Simulation summary

monoclinic K2SnCl6; PET-OMAD-S (machine-learned potential); relative energy vs. the P4/mnc polymorph -4.08 meV per atom